DFT results

We ran r²SCAN on TaHf2Cu6As6 (P-31m) and found that its ρ_calc is 9.094 g/cm^3, its average nearest-neighbor distance ⟨d_NN⟩ is 2.455 angstrom, its cell parameter a is 6.725 angstrom, its c is 6.381 angstrom and its mean distance d_avg of the 6 nearest atoms from the Ta site is 2.690 angstrom.
We ran r²SCAN on RhHf (Pmma) and found that its ρ_calc is 13.58 g/cm^3, its average nearest-neighbor distance ⟨d_NN⟩ is 2.756 angstrom, its cell parameter a is 13.97 angstrom, its lattice parameter b is 3.104 angstrom, its c is 4.763 angstrom and its mean distance d_avg of the 12 nearest atoms from the Hf site is 2.939 angstrom.
When RhPdIn2 (P4/mmm) (P4/mmm order with 67% unlike pairs) is calculated with r²SCAN, the ρ_calc is 10.75 g/cm^3, the average nearest-neighbor distance ⟨d_NN⟩ is 2.800 angstrom, the cell parameter a is 6.280 angstrom and the c is 6.874 angstrom.
We ran HSE06+D3 on GeH3F (P21/c) and found that its ρ_calc is 2.295 g/cm^3, its average nearest-neighbor distance ⟨d_NN⟩ is 1.575 angstrom, its cell parameter a is 4.514 angstrom, its lattice parameter b is 7.751 angstrom, its c is 9.012 angstrom and its lattice angle β of the conventional cell is 119.7 deg.
When In5CaO8 (F-43m) is calculated with r²SCAN, the ρ_calc is 6.135 g/cm^3, the average nearest-neighbor distance ⟨d_NN⟩ is 2.192 angstrom, the cell parameter a is 9.297 angstrom and the mean distance d_avg of the 4 nearest atoms from the Ca site is 2.242 angstrom.
We ran r²SCAN on Sn4Cu3Co (P4/mmm) and found that its ρ_calc is 8.570 g/cm^3, its average nearest-neighbor distance ⟨d_NN⟩ is 2.818 angstrom, its cell parameter a is 3.154 angstrom, its c is 14.11 angstrom and its mean distance d_avg of the 14 nearest atoms from the Sn site is 3.031 angstrom.
As measured, ZnSnAs2 (chalcopyrite, I-42d) has a density of 5.53 g/cm³ (pycnometric). We ran r²SCAN on ZnSnAs2 (Amm2) and found that its ρ_calc is 5.460 g/cm^3, its average nearest-neighbor distance ⟨d_NN⟩ is 2.504 angstrom, its cell parameter a is 8.340 angstrom, its lattice parameter b is 8.326 angstrom and its c is 11.70 angstrom.
When Fe9Al2Zn (P-3m1) is calculated with GGA-PBEsol, the ρ_calc is 7.427 g/cm^3, the average nearest-neighbor distance ⟨d_NN⟩ is 2.535 angstrom, the cell parameter a is 5.081 angstrom, the c is 6.220 angstrom and the mean distance d_avg of the 12 nearest atoms from the Zn site is 2.537 angstrom.
We ran r²SCAN on ZnHgSeTe (P3m1) and found that its ρ_calc is 6.777 g/cm^3, its average nearest-neighbor distance ⟨d_NN⟩ is 2.588 angstrom, its cell parameter a is 4.339 angstrom, its c is 21.31 angstrom and its mean distance d_avg of the 4 nearest atoms from the Zn site is 2.598 angstrom.
When RhMo (Amm2) is calculated with GGA-PBEsol, the ρ_calc is 11.44 g/cm^3, the average nearest-neighbor distance ⟨d_NN⟩ is 2.626 angstrom, the cell parameter a is 2.735 angstrom, the lattice parameter b is 13.39 angstrom, the c is 4.731 angstrom and the mean radius of the first coordination shell around the molybdenum site is 2.710 angstrom.
When ordered GaP0.875Sb0.125 (I-42m) is calculated with r²SCAN, the ρ_calc is 4.391 g/cm^3, the average nearest-neighbor distance ⟨d_NN⟩ is 2.380 angstrom, the cell parameter a is 5.537 angstrom, the c is 22.11 angstrom and the mean distance d_avg of the 4 nearest atoms from the P site is 2.375 angstrom.
We ran r²SCAN on Bi3Al2Ga (P3m1) and found that its ρ_calc is 6.458 g/cm^3, its average nearest-neighbor distance ⟨d_NN⟩ is 2.752 angstrom, its cell parameter a is 4.483 angstrom, its c is 22.18 angstrom and its mean distance d_avg of the 4 nearest atoms from the Bi site is 2.754 angstrom.
When ZnAl5 (Pmma) is calculated with r²SCAN, the ρ_calc is 3.491 g/cm^3, the average nearest-neighbor distance ⟨d_NN⟩ is 2.712 angstrom, the cell parameter a is 8.978 angstrom, the lattice parameter b is 2.753 angstrom, the c is 7.709 angstrom and the mean radius of the first coordination shell around the aluminum site is 2.843 angstrom.
We ran r²SCAN+D3(BJ) on Ti3S3Se2Te (P3m1) and found that its ρ_calc is 4.555 g/cm^3, its average nearest-neighbor distance ⟨d_NN⟩ is 2.497 angstrom, its cell parameter a is 3.500 angstrom, its c is 18.05 angstrom and its mean radius of the first coordination shell around the titanium site is 2.468 angstrom.
When Zn3Mg3Se2Te4 (P3m1) is calculated with GGA-PBEsol, the ρ_calc is 4.587 g/cm^3, the average nearest-neighbor distance ⟨d_NN⟩ is 2.595 angstrom, the cell parameter a is 4.304 angstrom, the c is 21.16 angstrom and the mean distance d_avg of the 4 nearest atoms from the Zn site is 2.622 angstrom.
When Hf2AlO5 (Cmcm) is calculated with r²SCAN, the ρ_calc is 7.912 g/cm^3, the average nearest-neighbor distance ⟨d_NN⟩ is 1.942 angstrom, the cell parameter a is 3.820 angstrom, the lattice parameter b is 10.51 angstrom, the c is 9.698 angstrom and the mean distance d_avg of the 6 nearest atoms from the Hf site is 2.138 angstrom.